Simulation summary

| formula | system | functional | remark | result |
|---|---|---|---|---|
| H-adsorbed Nb(110) (θ = 26.1 H/nm², initially adsorbate-free surface) | cell area 0.92 nm² | r2SCAN+rVV10 | - | mean net atomic charge (Bader) before modification, surface Nb that gains 1 added H neighbors 0.07 e; mean atoms-in-molecules (AIM) Bader charge after the modification for surface Nb having 1 added H in its coordination shell 0.26 e; average backbond length to Nb before the modification for surface Nb bound to 1 of the added H (intact backbonds only) 2.841 Å; mean interatomic distance along intact Nb–Nb back bonds in the modified surface, for surface Nb binding 1 added H 2.898 Å |
| O-adsorbed Ir(111) (θ = 7.9 O/nm², initially adsorbate-free surface) | cell area 0.76 nm² | r2SCAN+rVV10 | - | mean net atomic charge (Bader) before modification, surface Ir that gains 1 added O neighbors -0.07 e; mean atoms-in-molecules (AIM) Bader charge after the modification for surface Ir having 1 added O in its coordination shell 0.25 e; average backbond length to Ir before the modification for surface Ir bound to 1 of the added O (intact backbonds only) 2.699 Å; mean interatomic distance along intact Ir–Ir back bonds in the modified surface, for surface Ir binding 1 added O 2.714 Å |
| hydroxylated MgO(111), with 13.1 bridging OH per nm², after replacing 6.6 OH per nm² by F | 0.92 nm² cell | r2SCAN+rVV10 | - | mean net atomic charge (Bader) before modification, surface Mg that gains 1 added F neighbors 1.75 e; mean atoms-in-molecules (AIM) Bader charge after the modification for surface Mg having 1 added F in its coordination shell 1.75 e; mean interatomic distance, prior to modification, along the Mg–O back bonds that stay intact, for surface Mg binding 1 added F 2.067 Å; post-modification average Mg–O back-bond distance (unbroken bonds) at surface Mg sites with 1 added F 2.069 Å |
| initially clean bixbyite Y2O3(111) after adsorption of 9.3 HCl/nm² | cell area 1.94 nm² | r2SCAN+rVV10 | a rebuilt layer, which a real surface needn't reach | mean net atomic charge (Bader) before modification, surface Y that gains 3 added Cl neighbors 2.19 e; mean atoms-in-molecules (AIM) Bader charge after the modification for surface Y having 3 added Cl in its coordination shell 2.20 e; mean interatomic distance, prior to modification, along the Y–O back bonds that stay intact, for surface Y binding 3 added Cl 2.255 Å; post-modification average Y–O back-bond distance (unbroken bonds) at surface Y sites with 3 added Cl 2.274 Å |
| initially bare tetragonal SrTiO3(001), TiO2-ended, after replacing 7.4 O per nm² by 2 Cl each | 1.21 nm² cell | r2SCAN+rVV10 | a rebuilt layer, which a real surface needn't reach | average Bader charge before modification on lifted surface Ti bonded to 3 added Cl 2.29 e; average Bader atomic charge after the modification, for lifted surface Ti bonded to 3 of the added Cl 2.12 e; ⟨d(Ti–O)⟩ before modification (unbroken back bonds, lifted surface Ti bound to 3 added Cl) 1.956 Å; ⟨d(Ti–O)⟩ after modification (unbroken back bonds, lifted surface Ti bound to 3 added Cl) 1.765 Å |
| rearranged fluorinated (0001) surface of hexagonal La2O3, with F, after uptake of 5.0 HF per nm² | cell area 1.20 nm² | r2SCAN+rVV10 | a rebuilt layer, which a real surface needn't reach | average Bader charge before modification on lifted surface O bonded to 1 added H -1.37 e; average Bader atomic charge after the modification, for lifted surface O bonded to 1 of the added H -1.29 e; ⟨d(O–La)⟩ before modification (unbroken back bonds, lifted surface O bound to 1 added H) 2.379 Å; ⟨d(O–La)⟩ after modification (unbroken back bonds, lifted surface O bound to 1 added H) 2.561 Å |
| Si(111) surface, reconstructed (2×2) with adatoms and rest atoms and initially bare, after adsorbing 0.7 HCl per square nanometre | cell area 1.53 nm² | r2SCAN+rVV10 | a rebuilt layer, which a real surface needn't reach | mean net atomic charge (Bader) before modification, surface Si that gains 1 added Cl neighbors -0.13 e; mean atoms-in-molecules (AIM) Bader charge after the modification for surface Si having 1 added Cl in its coordination shell 0.61 e; average backbond length to Si before the modification for surface Si bound to 1 of the added Cl (intact backbonds only) 2.398 Å; mean interatomic distance along intact Si–Si back bonds in the modified surface, for surface Si binding 1 added Cl 2.372 Å |